A single vacancy in diamond cubic Si in Fd-3m, cubic (charge +1, spin 1/2, about D2d symmetry, nucleus: Si with 4 Si at 2.35 to 2.41 Å, 2.39 Å from the atom with the most spin, mean of 4 alike) was studied in DFT-HSE06 (remark: the ground state is unsure; may not be the lowest state of this charge; not fully relaxed; not the lowest state that a search found), where its local spin population from Voronoi analysis equals -0.003 electrons, its local p-channel spin population (PAW-sphere projection) equals -0.003 electrons and its atomic d spin population ρd (PAW sphere) equals 0.001 electrons.
An O vacancy complexed with a La substitutional on Hf in monoclinic HfO2 (charge +2, spin 1/2, on the O site with 3 Hf at a mean 2.08 Å, about C1 symmetry, nucleus: Hf with 7 O at 2.04 to 2.21 Å, 2.19 Å from the atom with the most spin) was studied in DD-PBE0 on HSE06 geometries, where its local spin population from Voronoi analysis equals -0.010 electrons.
Within r2SCAN on HSE06 geometries, a Ni substitutional on Si in 4H-SiC in P6_3mc, hexagonal (4H polytype, charge 0, spin 1, on the hexagonal site of Si, about Cs symmetry, nucleus: Si with 4 C at 1.87 to 1.89 Å, 3.11 Å from the atom with the most spin, mean of 2 alike) is found to have a local spin population from Voronoi analysis of 0.014 electrons.